{"formula": "amorphous InGaZnO4 (a-InGaZnO4)", "case": "O atom (bonded to 1 In, 1 Ga and 2 Zn; 3.06 Å from the defect) at an O vacancy holding two H (charge +2; as one H on metal and a hydroxyl; the missing O was bonded to 1 In, 1 Ga and 1 Zn; nearest metals Ga at 1.8 Å, In at 2.4 Å, Zn at 2.5 Å, Zn at 3.0 Å and Ga at 3.6 Å)", "xc": "LAK on r2SCAN geometries", "remark": "such values missed their lab check; a learned potential made the glass", "NQCC C_Q for ¹⁷O [MHz]": -3.42}